DFT-HSE06 run on stannite Cu2FeSnS4, (100) face, 10.8 Å thin film (remark: not the ground state; doubtful) finished: electron affinity = 5.49 eV
vdW-DF2 run on K4OBr2 [I4/mmm], (100) surface, 10.2 Å film finished: electron affinity = 2.46 eV
SOGGA run on Ra2MgF6 [I4/mmm], (100) face, 6.1 Å thin film finished: electron affinity = 1.95 eV
DFT-PBEsol run on MgHg4STe4 [Imm2], (010) face, 9.1 Å thin film finished: electron affinity = 4.22 eV